Simulation summary

compound	system	functional	remark	γ_surf (mean of both faces) [J m-2]	absolute vacuum-level difference between the two surfaces [eV]
unsupported (112) thin film of I41/amd anatase TiO2 with a thickness of 6 metal-atom layers	pristine surface	r2SCAN on r2SCAN+rVV10 geometries	not checked against measurements	1.0	0.01